DFT results

HfZr2 in P6/mmm, #191 by rMS-RPBEl -> electronic DOS in a window of about ±0.2 eV centered on the Fermi energy 0.756 states/eV per atom, average vF 3.672 10⁵ m/s
Br2Cl4K2W in I4/m, #87, point defect v_Cl (q = 0), 36-site supercell by r²SCAN (remark: doubtful: a missing or small moment may come from starting with too little spin, or none) -> electronic DOS in a window of about ±0.4 eV centered on the Fermi energy 0.788 states/eV per atom
BaGa4Zn3 in P4/mmm, #123, point defect v_Ga (q = 0), 32-site supercell by r²SCAN -> average outward displacement of the defect's nearest neighbors -0.433 Å, largest atomic shift in the host crystal 1.107 Å
Au6Ba2MgSi in R-3m, #166, (11-20) surface, slab thickness = 10.1 Å by GGA-PBEsol -> γ_surf 0.72 J m⁻²
IrNbO9W in P3, #143, point defect W_i (q = 0), 36-site supercell by HSE06 -> electronic DOS in a window of about ±0.4 eV centered on the Fermi energy 0.227 states/eV per atom
AlY4Zn, (101)-oriented film, thickness ≈ 10 Å by GGA-PBEsol -> work function 2.97 eV
HfPd2Pt in Cmcm, #63, (001) surface, slab thickness = 9.2 Å by r²SCAN+SOC -> electronic DOS in a window of about ±0.2 eV centered on the Fermi energy 0.327 states/eV per atom
ε-Fe2N-type CW2, (11-20) surface, slab thickness = 7.8 Å by BEEF-vdW -> calculated E_gap 0.00 eV; vs experiment: bulk CW2 (orthorhombic, Pbcn): band gap = 0 eV (metallic, no gap)
Cu2MgZn10 in P-1, #2, point defect v_Zn (q = 0) (14-fold site), 26-site supercell by r²SCAN -> electronic DOS in a window of about ±0.4 eV centered on the Fermi energy 0.269 states/eV per atom
HgMnSe2 in P63/mmc, #194, point defect v_Se (q = 0), 32-site supercell by mBEEF -> electronic DOS in a window of about ±0.4 eV centered on the Fermi energy 0.210 states/eV per atom, spin polarization near the Fermi level 60.10 %, total magnetic moment per cell 26 Bohr magnetons, largest local spin magnetic moment μ_spin 3.838 Bohr magnetons
TiPd7 in I4/mmm, (100) surface, 3.9 Å film by r²SCAN -> electronic DOS in a window of about ±0.2 eV centered on the Fermi energy 0.813 states/eV per atom
Al2NiPd6 in Fmmm, #69 by GGA-PBEsol -> E_f -0.57 eV per atom
AuBiCs2 in Cmcm, #63, point defect Bi_Au (q = 0), 32-site supercell by HSE06 -> calculated largest Eg near the Fermi energy 0.884 eV, calculated gap between the highest occupied and lowest unoccupied levels 0.884 eV
NaSbZn in P4/nmm, #129, point defect v_Na (q = 0), -1.5% biaxial strain in the (001) plane, 24-atom supercell by LDA -> electronic DOS in a window of about ±0.4 eV centered on the Fermi energy 0.177 states/eV per atom
Ti2Pt3Zn2 in R-3m, Ga substituting for Zn, 1 in 8 by r²SCAN -> substitution energy -0.03 eV
BiSO3F in P21/m, (100) surface, 9.1 Å film by GGA-PBEsol -> ionization potential (IP) 6.73 eV
ordered W0.5Mo0.5Al in P4mm, #99, (110) surface, slab thickness = 9.1 Å by HSE03+SOC -> work function 4.49 eV
Ga5Al2As3Sb4 in Imm2, neutral Ga-on-Sb antisite (next to 2 Al and 2 Ga), 28-atom cell by r²SCAN -> average outward displacement of the defect's nearest neighbors -0.133 Å, largest atomic shift in the host crystal 0.178 Å
SiSbTe3 in R-3, sheet, 4 layers by HSE06+D3 -> conduction band minimum below the vacuum level 3.86 eV
B2GeTa5 in Fmmm, #69, point defect Hf_Ta (4-fold site), site fraction 1/20 by GGA-PBEsol -> substitution energy 0.85 eV
Se5Ti3 in P-1, #2 by r²SCAN -> unit-cell edge length a 6.238 Å, b 7.043 Å, unit cell dimension c 8.665 Å
CdMgTe6Zn4 in P3m1, #156, point defect v_Te (q = 0) (site 1 of 6), 48-atom cell, chemical potentials of the pure elements by GGA-PBEsol -> defect formation enthalpy ΔHf 2.25 eV
BInNiRh2 in P4/mmm, #123 by GGA-PBEsol -> polycrystalline shear modulus in the Voigt-Reuss-Hill approximation 91.14 GPa, VRH Young's modulus 238.9 GPa, elastic stiffness coefficient c11 402.3 GPa, elastic stiffness coefficient c12 128.1 GPa, elastic stiffness coefficient c13 119.5 GPa, elastic stiffness coefficient c33 356.0 GPa
Br2CsFSn in P21/m, #11, (010) surface, slab thickness = 6.6 Å by r²SCAN (remark: doubtful: the cells may differ in a second way, such as a distortion that only some of them made, so their differences needn't come from the stated change) -> ionization potential (IP) 5.98 eV